Simulation summary

titanium tin oxide (Ti$_3$SnO$_8$) in P3m1 by HSE06 (remark: doubtful: it includes the strain energy of another functional's geometry) => alloy formation enthalpy from the P63/mmc parent compounds TiO$_2$ and SnO$_2$ -11.67 meV/atom